Calculated properties

At the r2SCAN level, CuHfO3 [No. 2] shows a site magnetic moment (max.) of 0.63 μB and a volume magnetization μ_0M of 0.00 T.